formula	symmetry	case	theory	remark	ΔE_sub [eV]
triclinic Ta7VC8	P-1	carbon-site boron (B_C) (site 4 of 4), 1-in-16 replacement	N12	doubtful: it includes the strain energy of another functional's geometry	-0.28
hexagonal BaPdTe	P6_3/mmc	barium-site strontium (Sr_Ba), 1-in-8 replacement	LDA	doubtful: it includes the strain energy of another functional's geometry	0.20
orthorhombic silver tetrathioarsenate (Ag3AsS4)	Pmn2_1	silver-site tungsten (W_Ag) (site 2 of 2), 1-in-12 replacement	r²SCAN+rVV10	doubtful: it includes the strain energy of another functional's geometry	-0.35
monoclinic LiSr2SiO4F	P2_1/m	lithium-site sodium (Na_Li), 1-in-4 replacement	PET-OMat-S (machine-learned potential)	-	0.84